According to r²SCAN+rVV10, a (3 3 1)-oriented surface of RbNa₂P (Fm3̄m) has a specific surface energy of 0.36 J m⁻². At the r2SCAN level, a (1 0 0)-oriented surface of Ti₂VIn (Fm3̄m) shows a specific surface energy of 1.75 J m⁻².